DFT results

At the r2SCAN+rVV10 level, the etch step (*O)2SiF2 + CF3(g) → (*O)SiF2(CF3) + *O• (CF3• breaking the Si-O back bond, from the Si side) on amorphous SiO$_{2}$ with 4.1 × 10¹⁴ F atoms/cm² (site with one Si having initial d(Si–F) = 1.56, 1.58 Å and d(Si–O) = 1.60, 1.61 Å, breaking the 1.61 Å bond, cell area 1.45 nm²) (remark: one patch of a glass that a learned potential made; one site of one small amorphous model; the surface is metastable, as it has a lower form) shows a change in the cell's outward dipole (at the transition state, from the surface before the step) of -0.10 e Å and a change in the cell's outward dipole (with the products adsorbed, from the surface before the step) of -0.09 e Å.
According to HSE06 on r2SCAN geometries, a Ga atom (bonded to 4 O; 2.48 Å from the defect) at an O vacancy (charge 0; the missing O was bonded to 1 In and 2 Ga; nearest metals Ga at 1.6 Å, In at 1.7 Å, Ga at 2.5 Å, Zn at 3.0 Å and Ga at 3.5 Å) in InGaZnO$_{4}$ in a low-density amorphous state at 5.53 g/cm³ (remark: such values missed their lab check; a learned potential made the glass) has a quadrupole coupling C_Q of ⁷¹Ga of 19.7 MHz.